Computed values

| crystal | symmetry | method | result |
|---|---|---|---|
| RbHC4O4Cl6 | C2/c | r2SCAN+rVV10 | avg. Bader charge (Rb) 0.90 e; avg. Bader charge (H) 0.66 e; avg. Bader charge (C) 1.11 e; avg. Bader charge (O) -1.26 e; avg. Bader charge (Cl) -0.16 e |
| monoclinic Co₂(SeO₃)Cl₂ | P2₁/m | r2SCAN+U+rVV10 | formation energy per atom -1.05 eV/atom |